Computed values

HSE06+D3 predicts that Ca₂PbCl₆ (space group P-31m, No. 162) (biaxial ε_∥ = -1.5%, (0001) plane) has a unit cell dimension a of 7.150 Å, a cell parameter along the c axis of 5.980 Å, a mass density of 3.136 g/cm³, an avg. NN distance r_NN of 2.759 Å, a smallest first-neighbour distance of calcium of 2.744 Å and a maximum first-shell Ca–neighbour separation r_max of 2.744 Å.